Cl replacing O (Cl_{O}) in orthorhombic Ba₂OI₂ in Ibam, No. 72 (1 out of 10) was studied in r2SCAN (remark: doubtful), where its substitution energy equals 2.28 eV.
Within SevenNet-0 (machine-learned potential), Cl substituting for N in WC-type NbN in P-6m2 (1 in 18) is found to have a substitution energy of 3.25 eV.
N replacing O (N_{O}) (next to 2 Ta) in monoclinic TaNbO₅ in Pm, No. 6 (1 out of 20) was studied in PBEsol, where its substitution energy equals 5.29 eV.
Br replacing S (Br_{S}) (site 2 of 7) in trigonal W₄S₇Te in P3m1, No. 156 (1 out of 21) was studied in PBE+D3(BJ), where its substitution energy equals 2.02 eV.
Within PBE, Ti substituting for Ga in InGaZnO4 in R3m (1 in 4) is found to have a substitution energy of -2.42 eV.
Within r²SCAN+rVV10, Cl substituting for S (next to 2 Pd and 1 Pt) in PtPdTe2S2 in Pm (1 in 8) (remark: doubtful: it includes the strain energy of another functional's geometry) is found to have a substitution energy of -0.21 eV.
Ta replacing Ti (Ta_{Ti}) (site 2 of 2) in trigonal HfTi₄Se₁₀ in P-3m1, No. 164 (1 out of 12) was studied in PET-OMat-S (machine-learned potential) (remark: doubtful: it includes the strain energy of another functional's geometry), where its substitution energy equals 0.84 eV.
Within PBE, Zr substituting for Ti (site 3 of 3) in Ba2SrTi3O9 in Cm (1 in 6) is found to have a substitution energy of -0.74 eV.
Zn replacing Co (Zn_{Co}) in orthorhombic CoTe₂ in Pnnm, No. 58 (1 out of 8) was studied in PBE, where its substitution energy equals 0.55 eV.
W substituting for Nb in PNbS4 in I-4 (1 in 8) was studied in PBEsol, where its substitution energy equals 1.69 eV.
Within PBE+D3(BJ), Zn replacing In (Zn_{In}) in rhombohedral InGaSSe in R3m, No. 160 (1 out of 7) is found to have a substitution energy of 0.52 eV.
Within PBE+D3, Ag substituting for Li in LiBC in P63/mmc (1 in 18) (remark: doubtful: it includes the strain energy of another functional's geometry) is found to have a substitution energy of 2.97 eV.
Within PBEsol, Zn replacing Ga (Zn_{Ga}) in rhombohedral MnGa₄ in R-3m, No. 166 (1 out of 24) is found to have a substitution energy of 0.14 eV.
Within r2SCAN, W substituting for Ir in IrO2 in P42/mnm (1 in 8) (remark: doubtful) is found to have a substitution energy of -3.77 eV.
Within PBEsol, Ba replacing Ac (Ba_{Ac}) in hexagonal AcN in P6₃mc, No. 186 (1 out of 18) is found to have a substitution energy of 1.65 eV.
Fe replacing Ti (Fe_{Ti}) in rhombohedral BaTiO₃ in R3m, No. 160 (1 out of 7) was studied in PBE, where its substitution energy equals 6.46 eV.
Se replacing P (Se_{P}) (site 3 of 3) in a sheet of SiP (1 out of 18) was studied in LDA (remark: doubtful: it includes the strain energy of another functional's geometry), where its substitution energy equals 0.82 eV.
Within r2SCAN, Sn replacing Ga (Sn_{Ga}) (site 4 of 4) in rhombohedral Ga₄PAs₃ in R3m, No. 160 (biaxially strained by -0.5% in the (0001) plane ({111} in cubic notation), substituted fraction 1/16) (remark: doubtful: it includes the strain energy of another functional's geometry) is found to have a substitution energy of 1.75 eV.
B replacing Si (B_{Si}) in cubic Si₄C₃Ge in P-43m, No. 215 (1 out of 32) was studied in r2SCAN, where its substitution energy equals 1.66 eV.
F substituting for O (site 3 of 4) in SrCaIr3O8 in R3m (1 in 16) was studied in SevenNet-l3i5 (machine-learned potential), where its substitution energy equals -0.76 eV.
Within PBE+D3(BJ), Fe replacing W (Fe_{W}) (site 1 of 2) in orthorhombic W₂MoVS₈ in Pmm2, No. 25 (1 out of 4) is found to have a substitution energy of 2.55 eV.
Zn substituting for Si (site 2 of 2) in PdNiSi2 in Pmn21 (1 in 16) was studied in r2SCAN, where its substitution energy equals 0.00 eV.
P replacing Si (P_{Si}) in rhombohedral Ti₂Pt₂GeSi in R3m, No. 160 (1 out of 4) was studied in PBE (remark: doubtful: it includes the strain energy of another functional's geometry), where its substitution energy equals 0.93 eV.
Within LDA, In replacing Cd (In_{Cd}) in orthorhombic Ti₂CdPb in Pmmm, No. 47 (1 out of 8) (remark: doubtful: it includes the strain energy of another functional's geometry) is found to have a substitution energy of -0.28 eV.